Calculated properties

| Compound | Symmetry | System | Theory | Result |
|---|---|---|---|---|
| Zr<sub>2</sub>TiN<sub>3</sub> | P-3m1 | - | DFT-r2SCAN | heat of formation -1.90 eV atom⁻¹ |
| TiVO<sub>4</sub> | Pc | - | r²SCAN+U+rVV10 | crystallographic density D<sub>x</sub> 4.51 g cm⁻³ |
| antifluorite Mg<sub>2</sub>C | - | - | DFT-r2SCAN | atomic volume 13.2 Å^3/atom |
| ScZr<sub>2</sub>N | P6<sub>3</sub>/mmc | neutral V<sub>N</sub> | DFT-PBEsol | ΔM<sub>tot</sub> per vacancy 0.00 μB |